Simulation summary

Crystal & System & Functional & Remark & Result \\
\hline
hydrolytic cleavage of the Si-Si bond of Si(OH)$_{3}$-SiH$_{3}$ in liquid water (cluster model for Si) & associative pathway in pure water, 2 extra explicit H2O & ωB97M-V/SMD//B3LYP-D4 & this method missed its lab check & electronic energy of the fourth transition state (hydrogen transfer) relative to the isolated reactants 58.0 kJ/mol; electronic energy of the product complex relative to the isolated reactants -148.4 kJ/mol \\
the aqueous oxidation of the Si-H bond of Si(OH)F2-H by peracetic acid & 3 further explicit waters, etchant at 1 mol/L, multistep oxidation & ωB97M-V/SMD//B3LYP-D4 & this method missed its lab check; probably too high, as this functional overestimates saddles with a long O-O bond & electronic energy of the fourth transition state relative to the separated reactants (H-O forms, Si-H breaks and O-O breaks) 31.6 kJ/mol \\
breaking of the Zr-O bond in a cluster model of ZrO$_{2}$, Zr(OH)$_{3}$-OZr(OH)$_{3}$, on reaction with H$_{3}$PO$_{4}$ in the aqueous phase & 3 additional explicit waters, etchant concentration 1 mol/L, via initial coordination of the entering group to the metal & ωB97M-V/SMD//B3LYP-D4 & this method missed its lab check; no saddle was found, so a constrained structure stands in for it; includes the metal's uptake of water; the metal may hold too few waters; forms with a further bridge, which can be much lower, were left out & TS4 electronic energy relative to infinitely separated reactants (Zr-O bond scission) -151.7 kJ/mol \\
the aqueous oxidation of the Si-Si bond of Si(SiH3)2F-SiH3 (a cluster model of silicon) by HO2⁻ & 3 further explicit waters, etchant at 1 mol/L, multistep oxidation & ωB97M-V/SMD//B3LYP-D4 & this method missed its lab check & electronic energy of the fourth transition state relative to the separated reactants (Si-O forms, Si-Si breaks, O-O breaks and H transfer) -59.3 kJ/mol; electronic energy of the product complex relative to the isolated reactants -609.2 kJ/mol \\